Calculated properties

Q: What does r2SCAN+rVV10 give for polar orthorhombic (Pca2_1) ZrO2, Gd on 6.25% of cation sites, Sc on 6.25% of cation sites, compensating O vacancies on 3.12% of O sites (zero stress, single Zr28Gd2Sc2O62 SQS, homogeneous polarization switching via Pbcm, O ions crossing the cation planes) (remark: not checked against measurements; a more distorted form of the stress-free polar phase is lower)?
A: The switching barrier is 137.0 meV per formula unit, the energy of the reversed state relative to the start, with the dopants left in place is -2.3 meV per formula unit and the spontaneous polarization (half the charge switched along c) is 70.0 μC/cm².

Task: estimate the DFT (PBEsol) result for polar orthorhombic (Pca21) HfO2 with Sn on 25% of the cation sites (stress-free, one quasi-random Hf24Sn8O64 cell, uniform polarization reversal with the polar and spacer layers swapping roles) (remark: not checked against measurements).
Answer: switching barrier 15.1 meV per formula unit, energy of the reversed state relative to the start, with the dopants left in place -1.3 meV per formula unit and spontaneous polarization (half the charge switched along c) 42.9 μC/cm²

Task: estimate the DFT (r2SCAN) result for polar orthorhombic (Pca21) HfO2 ((001) film at -3% biaxial strain, uniform polarization reversal through the tetragonal structure) (remark: not checked against measurements).
Answer: switching barrier 92.5 meV per formula unit and spontaneous polarization (half the charge switched along c) 62.0 μC/cm²

Task: estimate the r2SCAN+rVV10 result for wurtzite GaN with 50% Sc on the cation sublattice ((0001) film with εxx = εyy = +1% in the film plane, one Ga24Sc24N48 SQS supercell, all dipoles reversed together via the layered hexagonal structure) (remark: not checked against measurements).
Answer: switching barrier 127.1 meV per formula unit and energy of the reversed state relative to the start, with the dopants left in place 2.1 meV per formula unit

Task: estimate the r2SCAN+rVV10 result for polar orthorhombic (Pca21) Hf0.5Zr0.5O2 with Sc on 6.25% of the cation sites and compensating vacancies on 1.56% of the O sites ((111) film at -2% biaxial strain, one quasi-random Hf15Zr15Sc2O63 cell, uniform polarization reversal with oxygen crossing the cation planes, through Pbcm) (remark: not checked against measurements).
Answer: switching barrier 136.9 meV per formula unit, energy of the reversed state relative to the start, with the dopants left in place 8.9 meV per formula unit, spontaneous polarization (half the charge switched along c) 65.7 μC/cm² and spontaneous polarization (normal to the film) 39.1 μC/cm²

Q: What does DFT-LDA give for Si-alloyed polar Pca2₁ Hf0.5Zr0.5O2 with Si on 6.25% of cation sites (biaxially strained (-3%) (001) film, single Hf15Zr15Si2O64 SQS, coherent polarization reversal through the tetragonal structure) (remark: not checked against measurements)?
A: The switching barrier is 78.0 meV per formula unit, the energy of the reversed state relative to the start, with the dopants left in place is 18.8 meV per formula unit and the spontaneous polarization (half the charge switched along c) is 58.7 μC/cm².

Task: estimate the r2SCAN+rVV10 result for Ga-doped wurtzite Zn0.67Mg0.33O with Ga on 12.5% of cation sites and charge-compensating vacancies on 6.25% of cation sites (cell relaxed to zero stress, single Zn23Mg16Ga6O48 SQS, all units switched together via the layered hexagonal phase) (remark: not checked against measurements).
Answer: switching barrier 26.0 meV per formula unit and energy of the reversed state relative to the start, with the dopants left in place 17.5 meV per formula unit

Q: What does DFT (r2SCAN) give for wz-AlN:Zn,W with 25% Zn and 8.33% W as percentages of all cation sites (zero stress, single Al32Zn12W4N48 SQS, lowest-energy unconstrained switching path found, 48 f.u. reversed) (remark: not checked against measurements)?
A: The switching barrier is 83.2 meV per formula unit.